Relaxed structures from a DFT study of the aqueous cleavage of the Zr-O bond of Zr(OH)3-OZr(OH)3 (a cluster model of ZrO2) by NH3; 3 further explicit waters

They can include metastable forms and fragments. Learned potentials proposed many of the starting structures.

The reactants' complex (15 H, 1 N, 10 O and 2 Zr atoms, singlet), relaxed in B3LYP-D4 in a continuum of water:
28
pbc="F F F"
O 1.555 -2.32 2.206
Zr 0.464 -1.76 0.576
O -0.228 -3.604 0.12
O 1.997 -1.587 -0.788
O -0.807 -0.696 -0.593
Zr -1.662 1.06 -0.553
O -0.681 1.782 -2.252
O -3.5 1.284 -1.451
O -1.227 -1.386 2.129
N 1.873 0.763 -2.241
O 1.144 0.371 1.388
O -2.617 0.637 1.277
O -0.445 2.335 0.586
H 1.789 -1.904 3.045
H -0.026 -4.417 0.605
H 2.91 -1.829 -0.577
H -0.717 2.68 -2.609
H -3.548 1.562 -2.376
H -0.973 -1.302 3.06
H 2.203 0.601 -3.197
H 1.913 -0.142 -1.696
H 0.888 1.156 -2.265
H 0.593 1.178 1.147
H -2.955 1.277 1.918
H 2.495 1.446 -1.797
H 1.297 0.415 2.343
H -1.811 -0.583 1.904
H 0.077 2.985 0.093
